Simulation summary

Compound; Space group; System; Theory; Volume [Å³ per atom]
hexagonal CHI3; P63; 3 GPa; LDA; 23